First-principles data

## amorphous InGaZnO₄, O atom (bonded to 2 In, 1 Ga and 1 Zn; 2.57 Å from the defect) at an O vacancy holding two H (charge +2; as one H on metal and a hydroxyl; the missing O was bonded to 3 In and 1 Zn; nearest metals Zn at 1.7 Å, In at 2.2 Å, In at 2.3 Å, In at 2.5 Å and Zn at 3.0 Å)
r2SCAN results
remark: such values missed their lab check; a learned potential made the glass
¹⁷O quadrupolar coupling constant C_Q: 3.81 MHz
electric field gradient asymmetry parameter: 0.53